| Crystal | Symmetry | Case | Theory | Result |
|---|---|---|---|---|
| RhPtAl2 | Fm-3m | wavelength: 633, thickness: 10 | PBEsol, from the optical spectrum | plasma energy of the free electrons 6.50 eV |
| Cu2ZnTiSe4 | I-42m | - | r²SCAN | formation energy -0.71 eV/atom |
| Zr2WN2 | P4/nmm | - | r²SCAN | formation energy -1.53 eV/atom |
| TlPO3 | Pnma | - | r²SCAN+rVV10 | net magnetic moment 0.00 μB/atom |